K2TeI4 in I4/mmm was studied in TM, where its average electron effective mass equals 0.43 m₀.
Al3GaS4Se2 in Cm was studied in DFT-r2SCAN, where its average electron effective mass equals 0.46 m₀.
the scandium gallium fluoride Sc2GaF9 in P-3m1 was studied in DFT (LDA) (remark: doubtful), where its average electron effective mass equals 3.66 m₀.
S2Se5TeZn8 in Pm was studied in DFT-PBEsol, where its average electron effective mass equals 0.11 m₀.